First-principles data

Calculations on Zr4Pt2N (Fd-3m) with r2SCAN+rVV10 yield a net magnetization of 0.00 μB per atom.
Calculations on platinum indium telluride (Pt2InTe3) (P-3m1, #164) with r2SCAN+rVV10 yield a volumetric mass density of 9.87 g/cm^3, a ΔE vs. competing phases of -2 meV/atom, a crystal binding energy relative to isolated atoms of 4.18 eV atom⁻¹ and a N(E_F) of 0.26 per eV per atom.
Calculations on inverse trirutile O6V2W with r2SCAN+U yield a bulk modulus of 226 GPa.
With TASK, we obtain for ThTiO4 (I41/amd) a calculated TASK band gap indirectness (E_dir − E_g) of 0.22 eV.
Calculations on Zn3BeTe4 (P-43m) with HSE06 yield a lattice thermal conductivity (LTC) along the highest-LTC direction, HSE06-BTE, 300 K of 15.04 W/m-K.
With PBEsol, we obtain for As2SeY3 (Immm, #71) an electrical resistivity of a square nanowire 8 nm wide at room temperature of 30.5 uOhm cm.
With r2SCAN, we obtain for intermetallic LiCa3Ni (Pnma, #62) (spin-orbit: if heavy) an ω_log of 11.9 meV and a r2SCAN λ⟨ω²⟩ with spin-orbit correction where applied of 52 meV².
With r2SCAN, we obtain for a (010)-oriented surface of sodium zinc platinum oxide (Na2ZnPtO4) (P2/c, #13) a surface energy σ of 1.09 J/m^2.
With r2SCAN, we obtain for a (106)-oriented intermetallic MnFe5 surface (Amm2, #38) a surface energy σ of 2.23 J/m^2.
Calculations on intermetallic RuRhGa2 (Fm-3m, #225) with r2SCAN yield a net magnetization of 0.00 μB per atom.
Calculations on a (10-13)-oriented surface of vanadium iron silicide (VFe3Si2) (P-3m1, #164) with r2SCAN yield a surface energy σ of 2.34 J/m^2.
With PBEsol, we obtain for intermetallic LiCu2Ga4 (P4/mmm, #123) an electrical resistivity of a square nanowire 8 nm wide at room temperature of 18.2 uOhm cm.
Calculations on Ge2Te3 (C2, #5) with vdW-DF-cx yield an E_f of 0.04 eV atom⁻¹.
Calculations on Zn4Ga2O7 (P63/mmc) with HSE06 yield a calculated direct band gap of 2.78 eV.
With r2SCAN+U, we obtain for mercury nickel fluoride (HgNiF6) (R-3, #148) an E_f of -1.61 eV atom⁻¹.
Calculations on SnSi (F-43m) with r2SCAN yield a calculated direct band gap of 1.02 eV.